1. Mg3Au12In in P4/mmm, Ga substituting for Au (site 4 of 5), on 1 of 24 sublattice sites: GGA-PBEsol near-Fermi-level density of states (DOS, window half-width ≈ 0.4 eV) 0.331 states/eV per atom
2. NbPd3Zn2 in P4/mmm: HSE near-Fermi-level density of states (DOS, window half-width ≈ 0.4 eV) 0.334 states/eV per atom
3. Pd8As2P in C2/m: HSE near-Fermi-level density of states (DOS, window half-width ≈ 0.4 eV) 0.249 states/eV per atom
4. Fe5Pt2PdNi2 in P4/mmm, Co substituting for Pt, 12.5% Co: r²SCAN+rVV10 near-Fermi-level density of states (DOS, window half-width ≈ 0.4 eV) 0.693 states/eV per atom, spin polarization near the Fermi level -59.60 %, total magnetic moment per cell 72.48 μ_B, largest atomic spin magnetic moment 3.187 μ_B
5. CaCu4In in F-43m, Ti substituting for Ca, 1 in 4: r²SCAN near-Fermi-level density of states (DOS, window half-width ≈ 0.4 eV) 0.376 states/eV per atom
6. Mg2ZrPt9 in P4/mmm, Pd substituting for Pt (site 1 of 4), on 1 of 18 sublattice sites: TM near-Fermi-level density of states (DOS, window half-width ≈ 0.4 eV) 0.689 states/eV per atom
7. ScMo5 in Cmmm, neutral Sc vacancy, supercell of 36 atoms: HSE12s near-Fermi-level density of states (DOS, window half-width ≈ 0.4 eV) 0.616 states/eV per atom
8. TaPd in P4/nmm, As substituting for Ta, on 1 of 16 sublattice sites: r²SCAN+SOC near-Fermi-level density of states (DOS, window half-width ≈ 0.4 eV) 0.499 states/eV per atom
9. CuAl2-type AgIn2, Cd substituting for Ag, dopant: Cd, 12.5%: HSE near-Fermi-level density of states (DOS, window half-width ≈ 0.4 eV) 0.345 states/eV per atom
10. Sc2Pt2Ga in Immm, Si substituting for Ga, on 1 of 6 sublattice sites: HSE near-Fermi-level density of states (DOS, window half-width ≈ 0.4 eV) 0.451 states/eV per atom
11. HfVGa in Imma, Ti substituting for vanadium, on 1 of 12 sublattice sites: HSE near-Fermi-level density of states (DOS, window half-width ≈ 0.4 eV) 0.688 states/eV per atom
12. RhPdZnAl in P4mm, Ag substituting for Rh, on 1 of 8 sublattice sites: r²SCAN (remark: doubtful: the cell may not be fully relaxed) near-Fermi-level density of states (DOS, window half-width ≈ 0.4 eV) 0.347 states/eV per atom